DFT results

1. monoclinic Ba5Sb2O2 [Cc, No. 9]: r2SCAN+rVV10 total magnetic moment per atom 0.0 μ_B/atom
2. tetragonal Ta5As4 [I4/m, No. 87]: r2SCAN+rVV10 total magnetic moment per atom 0.0 μ_B/atom
3. Sc3GaS [Pnma]: DFT (r2SCAN) (remark: the magnetic order is undecided) total magnetic moment per atom 0.1 μ_B/atom
4. TaMoB2 [Amm2]: DFT (r2SCAN) total magnetic moment per atom 0.0 μ_B/atom